bare Co(0001), reaction F* + SiF3* → SiF4 (ligand's removal by a reducing agent's fragment; following SiF4 → SiF3* + F*; the grafted Si is bonded to one Co of the surface), 0.84 nm² cell / rev-vdW-DF2//r2SCAN+rVV10 (remark: not checked against measurements) / forward activation energy: 0.57 eV / E_a,rev (from adsorbed products): 0.03 eV
splitting of CH₃N(CH₃)CHCH₂* into N(CH₃)₂* and CH₂CH* on the (010) face of NiSi terminated by nickel and silicon (b the shortest axis, c the longest) / rev-vdW-DF2 / C-N bond length in the transition state (breaking bond): 2.29 angstrom / transition-state imaginary-mode wavenumber with immobile slab atoms, sign dropped: 246 cm⁻¹ / total net Bader charge of the adsorbed species in the TS geometry: -1.57 e / ZPVE correction to the forward barrier height: -0.17 eV
interstitial O in amorphous In-Ga-Zn oxide (In:Ga:Zn = 1:1:2), at a site where it rests at charge 0 as a peroxide ion, with O bonded to Ga at 1.93 Å, Zn at 2.04 Å, and O bonded to Ga at 1.89 Å, Zn at 1.97 Å / r²SCAN (remark: a learned potential made the glass; not checked against measurements, and a related check on crystals missed; the RPA puts such levels lower in energy; one site in one model; includes a lasting rearrangement of the glass) / (0/−2) charge transition level below the CBM: 1.16 eV
aqueous-phase [Sn(H₃SiO₄)(OH)(H₂O)₂], seesaw, singlet, ligand bound by 1 O, protonated at O ×3; ligand, in any protonation state: silicate / ωB97M-V/SMD//B3LYP-D4 with no outer waters / IAO-derived charge on the tin atom: 1.11 e / total IAO charge on coordinated H₃SiO₄: -0.72 e / IAO charge on the hydroxide ligand: -0.55 e / average net charge per water ligand from IAO population analysis: 0.08 e / charge of the most positive hydrogen atom in the intrinsic atomic orbital basis: 0.425 e
amorphous Ga-Zn oxide (Ga:Zn = 1:2), mean spectrum of 8 random O atoms, defect-free, quenched sample 4, 1 eV broadening, energy scale calibrated to ZnO's measured peak / r2SCAN with a full core hole (remark: such values missed their lab check; a learned potential made the glass) / E_onset (O K-edge, σ = 0.25 Mb): 532.24 eV / O K-edge absorption centroid position in the 528–548 eV window: 538.74 eV / energy of the absorption maximum in the single-peaked O K-edge spectrum: 534.9 eV
FeSi-type RuSi (space group P213), interstitial Mn / r2SCAN with HSE06 band edges (remark: a lower state may be missing; a further charge may be stable; a charge may not be stable; this method missed its lab check) / most positive thermodynamically stable charge state: 3 e
β-Si₃N₄(0001) with 6.0 NH₂/nm² and 6.0 NH/nm², band of the N-H stretch of hydrogen-bonded NH2 bonded to Si (the higher in wavenumber of 2 such; one mode per cell) at the reacting site before the step N-Hf(NH2)(NMe2)2* + NH3 → N-Hf(NH2)2(NMe2)* + HNMe2 (earlier: Hf(NMe2)4 binds at N-H and loses NMe2 as HNMe2, then NH3 replaces the grafted group's NMe2 with NH2, releasing HNMe2), slab model with a cell area of 1.5 nm² / PBEsol / average length of the stretching bonds: 1.024 angstrom
zinc telluride, zinc divacancy, ground-state configuration in each charge state / HSE06 (remark: the pair may not be bound; not checked against measurements) / lowest (most negative or least positive) strain derivative of the formation energy among defect orientations, (001) biaxial tension, charge state -4, Fermi level at the valence band maximum: 65 meV/% / max. slope of formation energy vs. (001) biaxial tensile strain across orientational variants of the defect, q = -4, E_F = VBM: 80 meV/% / rate of change of the formation energy with uniaxial-stress tensile strain along [110], q = -4, Fermi energy at the valence band edge, lowest value over orientations: 32 meV/% / strain coefficient of the formation energy (tension positive) for uniaxial loading along [110] with free lateral relaxation, most positive over orientations, charge -4, Fermi level at E_V: 44 meV/%
Ru(CH₂CHCH₂)₂ + NH₃ → RuH(CH₂CHCH₂)₂(NH₂) (gas phase, oxidative addition) / transition-state theory with Eckart tunneling on ωB97M-V//ωB97X-D3(BJ) (remark: this method missed its lab check on rates; may be far slower at low pressure) / log10 of the fraction of collisions leading to reaction at 100 °C (high-pressure limit): -8.1 / log10 of the fraction of collisions leading to reaction at 200 °C (high-pressure limit): -7.5 / log10 of the fraction of collisions leading to reaction at 300 °C (high-pressure limit): -7.0 / log10 of the fraction of collisions leading to reaction at 400 °C (high-pressure limit): -6.6
AlGaSSe₂ in a single α-In₂Se₃-type layer with bottom-up stacking Se, Al, S, Ga, Se, polar form = fourfold metal below, reversed form = fourfold metal above, evaluated at the polar form's lattice / PBEsol (remark: not checked against measurements) / E_v vs. top-surface vacuum level: -4.690 eV / conduction band edge E_c relative to the vacuum level on the upper side: -3.436 eV
Ruddlesden-Popper Ba3Hf2O7, (001) film at -2% biaxial strain, space group Ccce / r2SCAN+rVV10 (remark: not checked against measurements; its symmetry isn't settled) / effective coordination number (ECN) of hafnium: 5.9 / greatest distance of any Hf atom from its ideal site: 0.02 angstrom / greatest distance of any O atom from its ideal site: 0.05 angstrom
polar o-ZrO₂ with 12.5% of the cations replaced by Sc and 3.12% of the O sites left vacant as compensation, lattice-matched to the polar phase's (001) plane under 0% biaxial strain, own minimum-energy orientation, cation disorder from a single Zr₂₈Sc₄O₆₂ SQS / r2SCAN+rVV10 / average Bader charge of Sc: 2.12 e / average Bader charge of Zr: 2.68 e / average Bader charge of O: -1.35 e
Co(CO)₃(NO)(ads) → Co(CO)₃(ads) + NO(ads) on CoSi(100) (Co/Si termination, Co precoverage 20.5 nm⁻²), periodic surface cell of 1.17 square nanometres / harmonic transition-state theory on r2SCAN+rVV10//rev-vdW-DF2 (remark: the same calculation in rev-vdW-DF2 missed its lab check on clean surfaces' barriers; the energy of spin polarization is rev-vdW-DF2's; an adsorbed state may be short-lived; it may split as it lands; the slab's lower magnetic state isn't used; may be too fast, as any rise to the separated fragments isn't counted) / log10(k_f/s⁻¹) at 200 °C: 11.6 / log10(k_f/s⁻¹) at 300 °C: 12.0 / log10(k_f/s⁻¹) at 400 °C: 12.3
monolayer Ga₂Se₂Te in the α-In₂Se₃ structure with atomic sequence Se–Ga–Se–Ga–Te from bottom to top, polar AbBaC arrangement on the lattice of the polar form, which has its tetrahedrally coordinated metal below / r2SCAN+rVV10 (remark: not checked against measurements; the gap closes away from the polar form, so it's sensitive to the k-mesh) / relative energy with respect to the polar structure: 12.21 meV per 5-atom cell
CO on GaN(0001) with 75% of the top-layer Ga atoms bonded to H, molecularly adsorbed at 0.95 per nm² / r2SCAN+rVV10 (remark: not checked against measurements; the slab has an unscreened polarization field) / adsorption energy (negative if bound): -0.83 eV
decomposition of chemisorbed or physisorbed CH₃F to surface-bound CH₃ and F on Si/Ti-terminated Ti₅Si₃(0001) / rev-vdW-DF2 (remark: the program warned about an electronic state) / C-F bond length in the transition state (breaking bond): 1.69 angstrom / transition-state imaginary-mode wavenumber with immobile slab atoms, sign dropped: 719 cm⁻¹ / total net Bader charge of the adsorbed species in the TS geometry: -0.28 e / ZPVE correction to the forward barrier height: -0.09 eV
gas-phase ligand exchange ScCp3 + AlCl3 → ScCp2Cl + AlCpCl2 / ωB97X-D3(BJ) / length of the reacting Sc–C bond in the first reactant: 2.51 angstrom / Mayer bond order of the reacting Sc-C bond in the first reactant: 1.66 / q(Sc) (Hirshfeld, reactant 1): 0.43 e / Al–Cl bond length (reacting bond, second reactant): 2.07 angstrom / MBO of the reacting Al–Cl bond in reactant 2: 1.27 / Hirshfeld charge of the aluminum atom in the second reactant: 0.54 e
bare monoclinic-phase HfO₂ (1̄11) substrate, C atom (bonded to O and Co; one of 5 alike) of intact adsorbed dicobalt hexacarbonyl tert-butylacetylene, coverage = 0.76/nm2 / r2SCAN+rVV10 (remark: at best metastable, as a reacted form is lower) / interatomic distance between bonded C and O atoms: 1.14 angstrom / interatomic distance between bonded C and Co atoms: 1.77 angstrom / z coordinate relative to the highest non-hydrogen atom of the slab without adsorbate: 4.2 angstrom
β-gallia (space group C2/m), complex formed by Mg replacing Ga and Be replacing Ga, net charge -1, electron spin 1/2, host Ga sites with 4 bonds to O averaging 1.84 Å and 6 averaging 2.00 Å, symmetry close to C1 / DD-PBE0 on HSE06 geometries / integrated spin density summed over all Be sites: -0.01 electrons / integrated spin density summed over all Ga sites: -0.01 electrons / integrated spin density summed over all Mg sites: 0.00 electrons / integrated spin density summed over all O sites: 1.03 electrons
amorphous In-Ga mixed oxide with a molar In-to-Ga ratio of 1:5, Ga atom (bonded to 4 O; 3.69 Å from the defect) at an O vacancy (charge 0; the missing O was bonded to 1 In and 2 Ga; nearest metals Ga at 1.6 Å, Ga at 2.1 Å, In at 2.2 Å, Ga at 3.0 Å and Ga at 3.3 Å) / LAK on r2SCAN geometries (remark: such values missed their lab check; a learned potential made the glass; the sign means little, as η is near 1) / ⁷¹Ga C_Q: 20.7 MHz
bare In0.5Ga0.5As(110), etch step ClF3(g) → ClF (near the surface, with no covalent bond to it) + F (on 1 As) + F (on 1 In) (ClF3 breaking its Cl-F bond), 1.46 nm² cell / r2SCAN+rVV10 (remark: a lower product lies off this path; its k-points omit Γ, so the gap may be too wide; the alloy is an ordered stand-in) / theoretical band gap of the thin slab with adsorbed products, including surface states: 1.58 eV
the reaction NiCp(NO)* → Ni(Cp)* + NO* on Al-terminated NiAl(100) / harmonic transition-state theory on optB88-vdW//rev-vdW-DF2 (remark: the same calculation in rev-vdW-DF2 missed its lab check on barriers; an adsorbate's ring lies on the surface, and has nearly left its metal; it probably has a faster way to split; no saddle, as the path falls straight to the products) / log10(k_f/s⁻¹) at 200 °C: 13.0 / log10(k_f/s⁻¹) at 300 °C: 13.1 / log10(k_f/s⁻¹) at 400 °C: 13.1
aluminium nitride, complex formed by Zr replacing Al and O replacing N, charge -2, atom: Al with 1 O at 1.86 Å and 3 N at 1.93 to 1.97 Å, 1.9 Å from the defect / HSE06 ΔSCF on r2SCAN geometries (remark: such values missed their lab check, which had only other elements) / Al 2p core-level shift relative to the perfect crystal: -1.29 eV
OH-terminated Si(111) (one OH per surface Si atom), band of the torsion of OH bonded to Si (the higher in wavenumber of 2 such; one mode per cell) at the reacting site after the step O-H* + MoO2Cl2 → O-MoO2Cl* + HCl, slab model with a cell area of 1.2 nm² / PBEsol (remark: not checked against measurements; an idealized termination; the product may have lower forms; rough, from few k-points) / in-plane IR intensity per cell (x + y): 230 km/mol
gaseous PtMe2(cod), name: (1,5-cyclooctadiene)dimethylplatinum / binary-encounter-Bethe (BEB) theory on G0W0 levels//ωB97X-D3(BJ) (remark: not checked against measurements) / total electron ionization cross section at 8 eV: 0.0163 Å² / total electron ionization cross section at 10 eV: 1.05 Å² / total electron ionization cross section at 12 eV: 2.87 Å² / total electron ionization cross section at 15 eV: 7.30 Å² / total electron ionization cross section at 20 eV: 15.4 Å² / total electron ionization cross section at 30 eV: 26.7 Å²
α-niobium(IV) oxide (space group I4₁/a), Na at an interstitial site / HSE06 (remark: a lower state may be missing; this method missed its lab check) / (+1/0) charge transition level above the VBM: 1.22 eV / (+1/0) charge transition level below the CBM: 0.28 eV
pristine (001) facet of monoclinic-phase ZrO₂, ordered monolayer of the alcohol C10H5F17O (R-OH → RO* + H*, R = 1H,1H,2H,2H-perfluorodecyl, H* on a surface anion), 3.73 molecules/nm², 1 per cell / r2SCAN+rVV10 on rev-vdW-DF2 geometries (remark: not checked against measurements; the surface may rebuild to a lower form) / grafting energy per molecule from the vapour onto the ungrafted surface (favourable when negative): -2.93 eV
WO3 (space group P21/c), Br on O's site, on the 4e site with 2 W neighbours at a mean 1.97 Å / HSE06 (remark: this charge state isn't settled) / shortest Br–W separation, defect charge +1: 2.47 angstrom / distance of the Br atom from the lattice site, charge +1: 0.77 angstrom
rutile GeO2 (space group P42/mnm), Sb on Ge's site next to Si on Ge's site, charge +1, atom: O with 1 Si at 1.81 Å, 1 Ge at 1.96 Å and 1 Sb at 1.96 Å, 1.8 Å from the defect / r²SCAN / ground-state partial charge on oxygen from Bader analysis: -1.39 e / Bader charge difference Δq of O (defective minus pristine crystal): -0.10 e
tetragonal polymorph of ZrO₂ (P42/nmc) with 3.12% of its cation sites taken by Y and 3.12% by V, σ = 0, single SQS configuration, Zr₃₀YVO₆₄ / r2SCAN+rVV10 (remark: this method missed its lab check) / energy referenced to the polar Pca21 structure: -6.4 meV per formula unit
first transition state in the aqueous cleavage of the Si-O bond of SiF3-OGa(OH)2(H2O) (a cluster model of a silicate of Ga) by HF with H3O⁺, 3 further explicit waters, etchant at 1 mol/L, its parts already together, associative path; at this point: Si-F forms / B3LYP-D4/C-PCM / interatomic distance r(Si-O) for the bond to the departing group: 1.575 angstrom / magnitude of the imaginary frequency ν‡: 154 cm⁻¹ / d(Si–F) of the forming bond: 2.278 angstrom / angle between the incoming and leaving groups at the reaction center: 87 deg
bare W(110) substrate, ordered monolayer of the phosphonic acid C18H39O3P (R-PO(OH)2 → RPO3H* + ½ H2, R = octadecyl) / optB88-vdW on rev-vdW-DF2 geometries (remark: this kind of calculation missed its lab check) / packing density with the lowest energy per molecule among 3.54, 4.04 and 4.72: 4.72 molecules/nm²